First-principles data

With DFT-LDA, we obtain for a neutral Se vacancy in hexagonal NiSe (P63/mmc) (32-atom cell, Ni-rich) (remark: doubtful: it includes the strain energy of another functional's geometry) a formation energy E_f of 1.18 eV.
With PET-MAD-S 1.6 (machine-learned potential), we obtain for the Vac_Sb^0 defect in In4Sb3As (P-43m) (vs. pure elements, 32 atoms/cell) a formation energy E_f of 2.44 eV.
Calculations on the Vac_Ta^0 defect (site 2 of 2) in TaC (P6_3mc) (in the tantalum-rich limit, using a cell of 32 atoms) with PET-OMAD-S (machine-learned potential) yield a formation energy E_f of 4.16 eV.
With SevenNet-0 (machine-learned potential), we obtain for the O_i^0 defect in Ga2AlP3 (I-4m2) (vs. pure elements, 30 atoms/cell) a formation energy E_f of -1.41 eV.
With SevenNet-l3i5+D3(BJ) (machine-learned potential), we obtain for a neutral Si vacancy in SnSi4C5 (I-4) (30-atom cell, from the pure elements) a formation energy E_f of 7.17 eV.
With GGA-PBE, we obtain for the Vac_Se^0 defect (site 1 of 3) in Hf2Se3Te (P2_1/m) (vs. pure elements, 24 atoms/cell) (remark: doubtful: it includes the strain energy of another functional's geometry) a formation energy E_f of 3.58 eV.
With DFT-LDA, we obtain for the Se_S^0 defect in In3GaSe3S (P3m1) (vs. pure elements, 32 atoms/cell) (remark: doubtful: it includes the strain energy of another functional's geometry) a formation energy E_f of 0.24 eV.
With r2SCAN+D3(BJ)-ATM, we obtain for a neutral Pt vacancy in a sheet of HfPtSe2Te2 (36-atom cell, from the pure elements) (remark: doubtful: it includes the strain energy of another functional's geometry) a formation energy E_f of 2.06 eV.
Calculations on the Vac_As^0 defect in B2AsSb (R3m) (vs. pure elements, 28 atoms/cell) with DFT-LDA (remark: doubtful: it includes the strain energy of another functional's geometry) yield a formation energy E_f of 5.81 eV.
With SCAN, we obtain for a neutral N vacancy (site 3 of 3) in HfZrTiN3 (Imm2) (30-atom cell, from the pure elements) (remark: doubtful: it includes the strain energy of another functional's geometry) a formation energy E_f of 3.52 eV.
With GGA-PBE, we obtain for the Vac_S^0 defect (site 3 of 3) in a sheet of SnPt2S3Se3 (vs. pure elements, 27 atoms/cell) (remark: doubtful: it includes the strain energy of another functional's geometry) a formation energy E_f of 2.08 eV.
Calculations on the Sn_Si^0 defect (next to 2 Ge, 1 Si and 1 Sn) in SnSi2Ge3 (Cm) (vs. pure elements, 36 atoms/cell) with SevenNet-0 (machine-learned potential) yield a formation energy E_f of 0.32 eV.
Calculations on a neutral As-on-Zn antisite in RbZn4As3 (P4/mmm) (32-atom cell, from the pure elements) with MS2 (remark: doubtful: it includes the strain energy of another functional's geometry) yield a formation energy E_f of 1.65 eV.
Calculations on the Vac_Se^0 defect (site 4 of 4) in WSSe (P3m1) (vs. pure elements, 36 atoms/cell) with PBE+D3(BJ) yield a formation energy E_f of 2.81 eV.
With DFT-LDA, we obtain for the Mo_Te^0 defect (site 1 of 3) in WMoSeTe3 (P3m1) (vs. pure elements, 24 atoms/cell) (remark: doubtful: it includes the strain energy of another functional's geometry) a formation energy E_f of 4.09 eV.
With SevenNet-l3i5 (machine-learned potential), we obtain for the O_i^0 defect in β-TaNO (P2_1/c) (vs. pure elements, 24 atoms/cell) a formation energy E_f of 1.48 eV.